Computed values

Within DFT-r2SCAN, MgZn$_5$S$_4$Se$_2$ in P3m1 (-1% isotropic strain within the (0001) plane) is found to have a static k value of 8.3.
K$_3$Sc$_3$Se$_2$STe$_3$ in Cm was studied in DFT-r2SCAN, where its static k value equals 14.3.
NaAlS$_2$ in I-4m2 was studied in DFT-PBEsol, where its static k value equals 11.9.
Ba$_2$H$_3$Br in P-3m1 was studied in r2SCAN+D3(BJ), where its static k value equals 10.1.
YGa$_3$N$_4$ in I-42m was studied in DFT-PBEsol, where its static k value equals 12.3.
ordered Mg$_{0.25}$Cd$_{0.5}$Hg$_{0.25}$S in Pm (uniaxial strain ∥ [001]: -1.2%) was studied in DFT-r2SCAN, where its static k value equals 10.1.
Within DFT-r2SCAN, Al$_6$WO$_{12}$ in R-3 (at a pressure of 4 GPa) is found to have a static k value of 19.2.
Within DFT-PBEsol, Al$_2$BN$_2$P in Imm2 (remark: doubtful) is found to have a static k value of 10.9.